α-cristobalite SiO2(101) slab bearing 4.9 single silanols (≡Si-OH) per square nanometer of surface, band of the antisymmetric Hf-Cl stretch of Cl bonded to Hf (one mode per cell) at the reacting site before the step O-HfCl3* + iPrOH → O-HfCl2(OiPr)* + HCl (earlier: HfCl4 binds at O-H and loses Cl as HCl), 1.6 nm² surface cell
functional: rev-vdW-DF2
mean length of the stretching bonds: 2.373 Å